Calculated properties

Crystal  Symmetry  Theory  Remark  Total magnetic moment per atom [Bohr magnetons per atom]
CaTi2SnO6  Pmm2, orthorhombic  HSE06  -  0.00
Th5As4Te  R-3m  r2SCAN+rVV10  -  0.00
TiNiSi-type MnCoSi  -  r2SCAN  -  1.32
PbIn2S4  Pnma, orthorhombic  r2SCAN+rVV10  -  0.00
SrMgGa4  P6/mmm, hexagonal  r2SCAN  -  0.00
1T-ZrTe2  P-3m1  rev-vdW-DF2  -  0.00
Ba2PtZn  Amm2, orthorhombic  r2SCAN  -  0.00
TaW3  Fm-3m, cubic  r2SCAN  -  0.00
Mn3CoSi  P213, cubic  r2SCAN  the magnetic order is undecided  0.68
CaPdPb  P-62m, hexagonal  r2SCAN  -  0.00
CuAlSeS  I212121  r2SCAN  -  0.00
Y4Bi3  I-43d, cubic  r2SCAN+rVV10  -  0.42